{"formula": "Mn₃FeIr₄", "sg": "Pmmm", "xc": "r²SCAN with spin–orbit coupling", "Fe orbital magnetic moment (spin quantization axis along b) [Bohr magnetons]": 0.086, "iron orbital moment m_orb for S ∥ c [Bohr magnetons]": 0.084}
{"formula": "MgNb₂Co₃Sb₃", "sg": "Cc", "xc": "DFT-r2SCAN", "ΔE(VB1–VB2) [eV]": 0.03}
{"formula": "Sr₃Pd₄As₄", "sg": "Immm", "xc": "DFT-r2SCAN", "real dielectric function ε1(633 nm)": 0.45, "Im(ε) at 633 nm": 8.8}
{"formula": "YScRh₂Ga₄", "sg": "Amm2", "xc": "DFT-r2SCAN", "CIELAB lightness L*": 76, "redness (a*)": 6, "CIE b*": 3, "CIELAB chroma": 6}
{"formula": "Dy₃Cu₃Sb₄", "sg": "I-43d", "xc": "DFT-r2SCAN", "volume per atom [Å3/atom]": 21.7}
{"formula": "PaPu4O10", "sg": "I4/m", "xc": "r²SCAN+U", "5f-projected electron count per Pu site in the occupied bands": 4.8, "Pu 5f-band center vs. EF (occupied states) [eV]": -2.54, "2p-projected electron count per O site in the occupied bands": 4.7, "O 2p-band center vs. EF (occupied states) [eV]": -4.43}
{"formula": "C₄H₄BrCsN₂O₃", "sg": "P2₁/c", "xc": "r²SCAN+rVV10", "average electron effective mass [mₑ]": 11.00}
{"formula": "Ca₂LaMgN", "sg": "P4/mmm", "xc": "r²SCAN+rVV10", "nitrogen electric field gradient (Vzz) [×10²¹ V/m²]": -4.01, "electric field gradient asymmetry η at the nitrogen nucleus": 0.00, "absolute value of eQV_zz/h at the nitrogen nucleus [MHz]": 1.98, "highest pure quadrupole resonance frequency of nitrogen [MHz]": 1.49}
{"formula": "Ta₅AlGe₂", "sg": "I4/mcm", "xc": "DFT-r2SCAN", "CIELAB lightness L*": 76, "redness (a*)": -1, "CIE b*": 4, "CIELAB chroma": 4}
{"formula": "Sc₂PSe", "sg": "R-3m", "xc": "DFT-r2SCAN", "450 nm reflectance [%]": 32, "550 nm reflectance [%]": 28, "633 nm reflectance [%]": 25, "650 nm reflectance [%]": 25}
{"formula": "Cs₄Pa₃UO₁₂", "sg": "Im-3m", "xc": "DFT-r2SCAN", "magnetization [T]": 0.034}
{"formula": "CsLi2(OH)3", "sg": "P21/m", "xc": "r²SCAN shifted to the HSE06 gap", "refractive index at 589 nm for light polarized along b": 1.59, "refractive index along a* (λ = 589 nm)": 1.60, "real part of the refractive index for E ∥ c at 589 nm": 1.61}
{"formula": "La₂Rh₃IrAs₄", "sg": "P-4m2", "xc": "DFT-r2SCAN", "bare plasma frequency ωpl [eV]": 3.20, "Fermi velocity vF (rms) [×10⁵ m/s]": 3.67, "ρλ [×10⁻¹⁶ Ω m²]": 19.1, "ωp,min [eV]": 2.26, "ωp,max [eV]": 3.57, "ρλ along the most favorable axis [×10⁻¹⁶ Ω m²]": 15.5}
{"formula": "In₂Zr₃Te₆", "sg": "C2/m", "xc": "r²SCAN+rVV10", "450 nm reflectance [%]": 35, "550 nm reflectance [%]": 35, "633 nm reflectance [%]": 39, "650 nm reflectance [%]": 40}
{"formula": "FeRh₄", "sg": "C2/m", "xc": "DFT-r2SCAN", "heat of formation [eV per atom]": -0.06}
{"formula": "MgV₂Ga₄", "sg": "I4/mmm", "xc": "DFT-r2SCAN", "closest Ga–Ga contact distance [angstrom]": 2.63, "closest V–V contact distance [angstrom]": 2.65, "shortest Mg–Ga bond length [angstrom]": 2.72}
{"formula": "ScTa2C2", "sg": "C2/c", "xc": "DFT-r2SCAN", "Bader partial charge averaged over Sc sites [e]": 1.60, "Bader partial charge averaged over Ta sites [e]": 1.28, "Bader partial charge averaged over C sites [e]": -2.08}
{"formula": "Li₂CaMg₂Si₂", "sg": "R-3m", "xc": "DFT-HSE06", "computed smallest direct gap [eV]": 1.33, "computed band-gap energy (incl. SOC) [eV]": 0.14, "computed minimum direct band gap with spin-orbit coupling [eV]": 1.32}
{"formula": "ScSe₃", "sg": "Cmcm", "xc": "r²SCAN+rVV10", "DOS at EF [per eV per atom]": 0.16}
{"formula": "SrPt2O4", "sg": "I41/a", "xc": "DFT-r2SCAN", "strontium electric field gradient (Vzz) [×10²¹ V/m²]": 4.26, "electric field gradient asymmetry η at the strontium nucleus": 0.00, "absolute value of eQV_zz/h at the strontium nucleus [MHz]": 31.4, "highest pure quadrupole resonance frequency of strontium [MHz]": 5.24, "oxygen electric field gradient (Vzz) [×10²¹ V/m²]": 8.55, "electric field gradient asymmetry η at the oxygen nucleus": 0.61}
{"formula": "Mg₂AlB₆", "sg": "Pbam", "xc": "DFT-r2SCAN", "G [GPa]": 130, "tensile modulus [GPa]": 311, "Poisson's coefficient ν": 0.19, "theoretical density [g/cm³]": 2.78, "B [GPa]": 165, "universal elastic anisotropy (AU)": 1.9}
{"formula": "Ba5Y8Co4O21", "sg": "I4/m", "xc": "r²SCAN+U shifted to the HSE06 gap", "absorption threshold for vertical transitions at α = 1 μm⁻¹ [eV]": 3.76, "computed offset of the absorption onset above the band gap [eV]": 0.25, "absorption threshold for vertical transitions at α = 10 μm⁻¹ [eV]": 5.25, "direct absorption coefficient at 589 nm [per μm]": 0.00, "theoretical maximum power conversion efficiency of a 0.5 μm thick solar cell from direct absorption [%]": 0.4}
{"formula": "LaCo₅Ge₃", "sg": "Cmcm", "xc": "DFT-r2SCAN", "shortest Co–Ge bond length [angstrom]": 2.29, "closest Co–Co contact distance [angstrom]": 2.33, "shortest La–Ge bond length [angstrom]": 3.13}
{"formula": "Ta2Pd9Au", "sg": "P4/mmm", "xc": "DFT-r2SCAN", "maximum ρλ over the transport axes [×10⁻¹⁶ Ω m²]": 78.8}